Computed values

Q: What does r2SCAN+rVV10 give for W(CO)6 adsorbed on Si(100)-(2×1) with one NH2 and one H per dimer, all NH2 on the same side of the row (coverage 0.85 per nm², intact)?
A: The shortest nonbonded distance from adsorbate O to surface Si is 3.11 Å and the largest change in W-C bond length on adsorption is -0.010 Å.

Q: What does r2SCAN+rVV10 give for SiMe3(OMe) adsorbed on amorphous SiO2 with 4.1 F per nm² (coverage 0.69 per nm², intact) (remark: one small patch, and a learned potential made the glass; the surface is metastable, as it has a lower form)?
A: The shortest nonbonded distance from adsorbate O to surface Si is 2.95 Å, the largest change in Si-O bond length on adsorption is 0.021 Å and the largest change in C-O bond length on adsorption is 0.012 Å.